First-principles data

r²SCAN gives YGe2 (space group Cmcm, no. 63) a plasma frequency of 5.21 eV, an RMS Fermi velocity of 7.14 ×10⁵ m/s, a bulk resistivity × electron mean free path of 14.5 ×10⁻¹⁶ Ω m², a plasma frequency along the direction where it is lowest of 2.73 eV, a maximum Drude plasma frequency of 6.43 eV and a ρ_0λ along the best axis of 10.0 ×10⁻¹⁶ Ω m².
r²SCAN gives Pt4B (space group R-3m, no. 166) a volume of 14.1 Å³ per atom.
r²SCAN predicts that Zr3Rh2PdZnIn2 (space group Amm2) has a compression modulus of 138 GPa.
r2SCAN+rVV10 gives RaAsF (space group Cmcm, no. 63) an optical reflectivity R at 450 nm of 15 %, an optical reflectivity R at 550 nm of 11 %, an optical reflectivity R at 633 nm of 36 % and an optical reflectivity R at 650 nm of 37 %.
r2SCAN+rVV10 gives Rb2YNpSe4 (space group P2/m, no. 10) an electron effective mass m_n* (density of states) of 0.73 m0, a 300 K effective density of conduction-band states N_C of 1.6e+19 per cm³, a CB1–CB2 separation within the CBM spin channel of 0.00 eV, an energy offset to the CBM of the other spin channel of 0.22 eV, an effective mass (holes) of 0.91 m0 and a density-of-states mass m_d* for holes of 1.6 m0.
r²SCAN predicts that Sr2MgAg3Zn4 (space group P-4m2, no. 115) (remark: metallic, and in good metals electrons carry most of the heat) has a K/μ of 3.54, a speed of sound (longitudinal) of 3.47 km/s, a shear wave velocity of 1.57 km/s, an average acoustic velocity of 1.77 km/s, a characteristic Debye temperature Θ of 188 K and a minimum phonon thermal conductivity of 0.47 W m⁻¹ K⁻¹.
r2SCAN+rVV10 gives K8OBr3Cl3 (space group R-3m, no. 166) an electron effective mass m_n* (density of states) of 0.55 m0, a 300 K effective density of conduction-band states N_C of 1e+19 per cm³, a spacing of the two lowest CBs of 1.56 eV, a density-of-states mass m_d* for holes of 31 m0, an effective DOS N_v (T = 300 K) of 4.2e+21 per cm³ and an energy separation between the two highest valence bands of 0.00 eV.
r²SCAN gives Sc4Pd2Cu (space group R-3m, no. 166) a volume of 19.5 Å³ per atom.